Crystal & Case & Method & Remark & Optical bandgap increase of the undoped host with as many excess electrons in a homogeneous neutralizing background [eV] & Optical effective mass m*_opt of the dopant-free host with as many extra electrons and a uniform neutralizing background [m0] & Unscreened plasma energy Ep of the undoped host with an equal conduction-electron density on a uniform positive background [eV] \\
\hline
heavily tellurium-doped GaAlAs2 (P-4m2) with 6.25% arsenic-site substitution (1.4×10²¹ cm⁻³) & ordered alloy, periodic array of neutral dopants, at the undoped r2SCAN lattice, no spin-orbit coupling & LAK on r²SCAN geometries & the same calculation in HSE06 missed its lab check; the sampled k-points may miss some valleys & 0.366 & 0.386 & 2.21 \\